Simulation summary

At the GFN1-xTB (tight binding) level, GeSi5N8 (Pm) (+1% biaxial strain in the (001) plane) shows a volume of 11.7 Å³/atom.
According to PET-OMAD-S+D3(BJ) (machine-learned potential), BiSbSe2Te (#160) has a volume of 27.2 Å³/atom.
At the PBE level, AlCoSm3S7 (#173) shows a volume of 21.1 Å³/atom.
According to PBE, IrCoAl2 (P4/mmm) has a volume of 12.7 Å³/atom.